First-principles data

Compound, System, Method, Remark, Shortest Rh–Rh bond length [Å], d_max(Rh–Rh) [Å], Surface–adsorbate Rh–Ti bond length [Å]
bare Rh(111) surface, "surface Rh atom (bonded to 9 Rh, and to Ti of the adsorbate; level with the adsorbate-free surface's top heavy atom; one of 2 alike) beside the adsorbed product of the step TiCl3* → TiCl2* + Cl* (earlier: TiCl4 dissociates at its bond to Cl), adsorbed at a surface density of 1.01 × 10¹⁴ per cm²", r2SCAN+rVV10, the product may have lower forms, 2.63, 2.79, 2.28